Calculated properties

* Y3HfO(OH)11 (P1): r2SCAN+rVV10 calculated band gap 3.98 eV